First-principles data

Ga₂Ni₂LaMg (#164)
functional: vdW-DF-C09
DOS within ~0.2 eV of E_F: 0.614 states/eV per atom

TiNi3SiGe (P-6m2)
functional: LAK
DOS within ~0.2 eV of E_F: 0.650 states/eV per atom

Mn₅V₄ (#139)
functional: DFT (r2SCAN)
DOS within ~0.2 eV of E_F: 0.853 states/eV per atom

Ni₆Pd₂Co (#12)
functional: DFT (PBEsol)
DOS within ~0.2 eV of E_F: 1.371 states/eV per atom
spin polarization P close to the Fermi level: -77.82 %
largest local magnetic moment (spin contribution): 1.958 μB

AlPd₆Ta (#123), -1% uniaxial strain along [001]
functional: revTPSS
DOS within ~0.2 eV of E_F: 0.141 states/eV per atom

Pd4Ag (R-3m)
functional: DFT (r2SCAN)
DOS within ~0.2 eV of E_F: 1.551 states/eV per atom

SnGe (F-43m)
functional: AM05
DOS within ~0.2 eV of E_F: 0.042 states/eV per atom

PdPt₅Ta₄ (#123)
functional: MS1
DOS within ~0.2 eV of E_F: 0.643 states/eV per atom

MnLaNP (#129)
functional: DFT (r2SCAN)
DOS within ~0.2 eV of E_F: 0.138 states/eV per atom
spin polarization P close to the Fermi level: 22.37 %
largest local magnetic moment (spin contribution): 1.970 μB

ZrNb₂SeTe₅ (#156), -1.2% biaxial strain in the (0001) plane
functional: rev-vdW-DF2
DOS within ~0.2 eV of E_F: 0.686 states/eV per atom
strain energy E_s: 2.848 meV per atom
mean biaxial stress (tension positive): -1.337 GPa

PdCo3SiGe3 (Cm), -2.4% biaxial strain in the (100) plane
functional: HISS
DOS within ~0.2 eV of E_F: 0.209 states/eV per atom
strain energy E_s: 11.90 meV per atom
mean biaxial stress (tension positive): -6.454 GPa

NiLaCd₂ (#63), -0.75% uniaxial strain along [010]
functional: DFT (r2SCAN)
DOS within ~0.2 eV of E_F: 0.464 states/eV per atom
strain energy E_s: 0.465 meV per atom
tension-positive uniaxial stress: -0.747 GPa

D022 Pt₃V (#139)
functional: OFR2
DOS within ~0.2 eV of E_F: 0.845 states/eV per atom
avg. Fermi velocity v_F: 3.520 10⁵ m/s
spin polarization P close to the Fermi level: 37.64 %
largest local magnetic moment (spin contribution): 1.006 μB
measured: Pt3V (phase not stated): ordered moment = 1 μB (for V, 1.7 K, atomically ordered)

ReSTe (#186)
functional: DFT-LDA
DOS within ~0.2 eV of E_F: 0.784 states/eV per atom

Ti2Co3Ir (R-3m)
functional: PBEsol+SOC
DOS within ~0.2 eV of E_F: 1.406 states/eV per atom

Cu₃MoTi₄ (#123), -2.4% uniaxial strain along [100]
functional: DFT (PBEsol)
DOS within ~0.2 eV of E_F: 1.023 states/eV per atom
spin polarization P close to the Fermi level: -0.14 %
largest local magnetic moment (spin contribution): 0.548 μB
strain energy E_s: 2.674 meV per atom
tension-positive uniaxial stress: -2.305 GPa